Computed values

hexagonal LaCl3 (space group P63/m, no. 176); r2SCAN+rVV10 shifted to the HSE06 gap; refractive index at long wavelengths: 1.88; electronic permittivity: 3.53; refractive index at 589 nm: 1.91; birefringence at long wavelengths: 0.037; birefringence at 589 nm: 0.039; Abbe number: 39 [experiment: refractive index = 1.9 (at 335 nm, at emission peak wavelength), electronic permittivity = 3.71 (hexagonal, single crystal, along c, IR reststrahlen reflection fit)]
CuP2O6 (space group C2/c, no. 15); r²SCAN; nearest neighbours (P–O): 1.49 Å; nearest neighbours (Cu–O): 1.91 Å
C16H18ClNO2S (space group P-1, no. 2); r2SCAN+rVV10 shifted to the HSE06 gap; onset of direct absorption at 1 per μm: 4.73 eV; theoretical onset above band gap: 0.02 eV; onset of direct absorption at 10 per μm: 4.82 eV; direct absorption at 589 nm: 0.00 per μm; efficiency of an ideal solar cell 0.5 μm thick by direct absorption: 0.0 %
CaAg2Ga (space group Pnma, no. 62); r²SCAN; field gradient Vzz (Ca): 1.79 ×10²¹ V/m²; field gradient's asymmetry (Ca): 0.55; quadrupole coupling size (Ca): 1.76 MHz; highest NQR line (Ca): 0.365 MHz; field gradient Vzz (Ag): -9.18 ×10²¹ V/m²; field gradient's asymmetry (Ag): 0.72